| formula | case | method | remark | reaction barrier from the adsorbed state [eV] |
|---|---|---|---|---|
| (0001) face of beta-Si₃N₄ carrying 6.0 silicon-hydrogen bonds and 6.0 NH groups per square nanometre | reaction RuO4 → RuO4(H)* (in which the surface's Si-H bond parts, with what it took from the surface in brackets), 1.50 nm² cell | HSE06-D3(BJ)//r2SCAN+rVV10 | r2SCAN+rVV10 missed its lab check on barriers; an electron probably moves on adsorption; the path was followed in a higher electronic state | 0.35 |